DFT results

| Formula | System | Theory | Remark | Smallest pseudocubic lattice constant [angstrom] | b_pc (a_pc ≤ b_pc ≤ c_pc) [angstrom] | max(a_pc, b_pc, c_pc) [angstrom] |
|---|---|---|---|---|---|---|
| antipolar orthorhombic (Pbca) Hf0.5Zr0.5O2 with Sr on 3.12% of the cation sites and compensating vacancies on 1.56% of the O sites | clamped to the polar phase's (111) plane at -3% biaxial strain, in its own lowest orientation, one quasi-random Zr16Hf15SrO63 cell | DFT (PBEsol) | not checked against measurements | 4.969 | 5.040 | 5.185 |
| antipolar Pbca-ZrO2 with 12.5% of the host cations replaced by cerium | clamped to the polar phase's (111) plane at +2% biaxial strain, in its own lowest orientation, one quasi-random Zr28Ce4O64 cell | DFT-LDA | not checked against measurements | 5.102 | 5.124 | 5.280 |